First-principles data

the transition state of the gas-phase ligand exchange Ir(hfac)(CO)2 + SiH3N(CH3)2 → Ir(N(CH3)2)(CO)2 + SiH3OC(CF3)(CHC(CF3)(O)) (singlet path; hfac: hexafluoroacetylacetonate) was studied in ωB97X-D3(BJ), where its absolute value of the imaginary frequency equals 115 cm⁻¹ and its sum of Hirshfeld atomic charges Σq over the fragment from reactant 1 equals 0.05 e.
Within B3LYP-D4/C-PCM, the third transition state in the aqueous cleavage of the In-O bond of In(OH)2(H2O)-OSn(OH)3 (a cluster model of an oxide of In, Ga, Zn or Sn, such as IGZO or ITO) by HF2⁻ (3 further explicit waters, etchant at 1 mol/L, a path on which the metal first binds the new group; at this point: In-O breaks) is found to have an absolute value of the imaginary frequency of 72 cm⁻¹.
the gas-phase TS for protolytic formation of SiH3NHC(CH3)3 from SiH3N(CH3)2 and (CH3)3CNH2 with release of HN(CH3)2 (singlet reaction channel) was studied in ωB97X-D3(BJ), where its absolute value of the imaginary frequency equals 1314 cm⁻¹ and its sum of Hirshfeld atomic charges Σq over the fragment from reactant 1 equals -0.01 e.
Within ωB97X-D3(BJ), the transition state for the gas-phase ligand-exchange reaction WF6 + GeH4 → WHF5 + GeH3F (singlet reaction channel) is found to have an absolute value of the imaginary frequency of 297 cm⁻¹, a tungsten–germanium interatomic distance for the additional bond joining the reactants of 3.14 angstrom, a MBO(W–Ge) for the additional bond between reactants 1 and 2 of 0.16 and a sum of Hirshfeld atomic charges Σq over the fragment from reactant 1 of -0.21 e.
Within ωB97X-D3(BJ), the transition state of the gas-phase reaction Ru(cyclo[CHCHCHCHN])(EtCp) + Si(NH2)4 → Ru(cyclo[CHCHCHCHN])(NH2) + Si(NH2)3(cyclo[C(CH2CH3)CHCHCHCH]) (singlet path, step 1 of 2; second reactant: a molecular model of an amino group; surface modeled: silicon nitride) is found to have an absolute value of the imaginary frequency of 90 cm⁻¹ and a sum of Hirshfeld atomic charges Σq over the fragment from reactant 1 of 0.15 e.
the gas-phase TS for protolytic formation of SiCl(CH3)2(OCH2CH3) from SiCl(CH3)3 and CH3CH2OH with release of CH4 (singlet reaction channel) was studied in ωB97X-D3(BJ), where its absolute value of the imaginary frequency equals 1092 cm⁻¹, its silicon–hydrogen interatomic distance for the additional bond joining the reactants equals 1.90 angstrom, its MBO(Si–H) for the additional bond between reactants 1 and 2 equals 0.12 and its sum of Hirshfeld atomic charges Σq over the fragment from reactant 1 equals -0.16 e.
the transition state of the gas-phase protolysis SiCl(CH3)3 + HBr → SiBr(CH3)3 + HCl (singlet path) was studied in ωB97X-D3(BJ), where its absolute value of the imaginary frequency equals 312 cm⁻¹ and its sum of Hirshfeld atomic charges Σq over the fragment from reactant 1 equals 0.15 e.
Within ωB97X-D3(BJ), the transition state of the gas-phase oxidative addition Ru(PhEt) + HF → RuH(PhEt)F (triplet path; PhEt: ethylbenzene) is found to have an absolute value of the imaginary frequency of 1042 cm⁻¹, a sum of Hirshfeld atomic charges Σq over the fragment from reactant 1 of 0.25 e and a net unpaired spin population on the atoms from the first reactant of 1.84.
Within ωB97X-D3(BJ), the transition state of the gas-phase addition Mo((CH3)3CN)2(N(CH3)2)2 + SiH4 → Mo((CH3)3CNH)((CH3)3CN)(N(CH3)2)2(SiH3) (singlet reaction channel) is found to have an absolute value of the imaginary frequency of 142 cm⁻¹, a molybdenum–hydrogen interatomic distance for the additional bond joining the reactants of 2.31 angstrom, a MBO(Mo–H) for the additional bond between reactants 1 and 2 of 0.12 and a sum of Hirshfeld atomic charges Σq over the fragment from reactant 1 of 0.50 e.
Within ωB97X-D3(BJ), the gas-phase TS for protolytic formation of Ti(CH3S)I3 from TiI4 and CH3SH with release of HI (singlet reaction channel) is found to have an absolute value of the imaginary frequency of 318 cm⁻¹ and a sum of Hirshfeld atomic charges Σq over the fragment from reactant 1 of -0.08 e.
the transition state for gas-phase oxidative addition of GeH4 to Rh(CH2CHCH2)(CO)2 to give RhH(CH2CHCH2)(GeH3)(CO)2 (singlet reaction channel) was studied in ωB97X-D3(BJ), where its absolute value of the imaginary frequency equals 89 cm⁻¹ and its sum of Hirshfeld atomic charges Σq over the fragment from reactant 1 equals 0.07 e.
the transition state of the gas-phase ligand exchange ReF6 + AlI3 → ReF5I + AlFI2 (doublet path, step 1 of 2) was studied in ωB97X-D3(BJ), where its absolute value of the imaginary frequency equals 84 cm⁻¹, its sum of Hirshfeld atomic charges Σq over the fragment from reactant 1 equals 0.21 e and its net unpaired spin population on the atoms from the first reactant equals 0.97.